Task: estimate the r²SCAN+rVV10 result for InNbF8 (Pbcn).
Answer: volume per atom 13.9 Å³/atom